First-principles data

crystal	system	method	remark	computed band gap (counting any defect levels) [eV]
layered hexagonal polymorph of Zn0.67Mg0.33O (kept unbuckled) with sodium on 4.17% of the metal sites and 2.08% of the oxygen sites vacant for charge balance	zero stress, one Zn30Mg16Na2O47 special quasirandom structure (SQS)	DFT (r2SCAN)	the same calculation in HSE06 missed its lab check	1.65